Calculated properties

Calculations on WSBr₄ (P1̄) (on the lattice of WSCl4) with rev-vdW-DF2 (remark: doubtful) yield a mean electron effective mass of 1.76 electron masses.

With WC, we obtain for ordered Hg₀.₄Mg₀.₆S₀.₈Se₀.₂ (R3m) (+1.5% shear strain between [11-20] and [0001]) (remark: doubtful: the differences between the cells may be largely numerical noise or rounding) a mean electron effective mass of 0.11 electron masses.

With r²SCAN+D3(BJ), we obtain for K₂AgAuSe₂ (C2/m) (remark: doubtful) a mean electron effective mass of 0.43 electron masses.

Calculations on WSSe (P3m1) with r²SCAN+D3(BJ) yield a mean electron effective mass of 0.41 electron masses.

With DFT (PBEsol), we obtain for 36H-SiC (+6.75% shear strain between [0001] and [11-20]) a mean electron effective mass of 0.55 electron masses. Experimentally, unstrained SiC (phase not stated) has an electron mass of 0.6 m_e.

Calculations on CsAlSe₃ (Cc) with DFT (r2SCAN) yield a mean electron effective mass of 1.46 electron masses.

With r²SCAN+rVV10, we obtain for CSe₂ (Pa3̄) (at 6 GPa) a mean electron effective mass of 1.34 electron masses.

With hybrid DFT (HSE06), we obtain for NaAu₃ZrTe₄ (P4̄2m) (-1.2% biaxial strain in the (100) plane) a mean electron effective mass of 0.65 electron masses.

Calculations on AgZn₂GaTe₄ (I4̄2m) with N12 yield a mean electron effective mass of 0.07 electron masses.

With DFT (LDA), we obtain for Sb₂S₃ (R3̄c) (at 0.5 GPa) (remark: doubtful) a mean electron effective mass of 0.29 electron masses.

With HSEsol, we obtain for AgAlGeSe₄ (I4̄) (remark: doubtful) a mean electron effective mass of 0.21 electron masses.

Calculations on C₁₆H₁₀ZnN₄S₄ (C2) with rVV10 (remark: doubtful) yield a mean electron effective mass of 3.37 electron masses.

With vdW-DF-cx, we obtain for MgPbZnSe3 (P63mc) (at 6 GPa) a mean electron effective mass of 0.51 electron masses.

With hybrid DFT (HSE06), we obtain for Li2SnF6 (P321) (+2% biaxial strain in the (10-10) plane, other dimensions held) a mean electron effective mass of 0.75 electron masses.

Calculations on a sheet of ordered W₀.₅Mo₀.₅S₁.₅Se₀.₅ with DFT (r2SCAN) yield a mean electron effective mass of 0.39 electron masses.

Calculations on NaLaTi2O6 (R3) with DFT (r2SCAN) (remark: doubtful) yield a mean electron effective mass of 0.92 electron masses.